1. ZnAl2SeTe3 in P1, -2.25% uniaxial strain along [001]: r2SCAN+SOC calculated smallest valence-to-conduction band gap at the same k-point 1.937 eV